We ran r2SCAN on Li2TiSiO5 (P1) and found that its B0 is 91 GPa.